Compound & Space group & System & Theory & Remark & Result \\
\hline
Hf4NiCu & P4/mmm & - & r²SCAN & - & density of states within about 0.2 eV of the Fermi level 0.646 states/eV per atom \\
Rb₂GeSeTe & P2₁/m & - & PBEsol & doubtful & static dielectric constant 12 \\
TiRuPtCu & Pmmm & - & r²SCAN & - & formation energy -0.5 eV/atom \\
PbCd5S6 & R3 & on the lattice of PbCd5Se6 & SevenNet-0 (machine-learned potential) & without LO-TO splitting & highest zone-center phonon frequency 223 cm-1 \\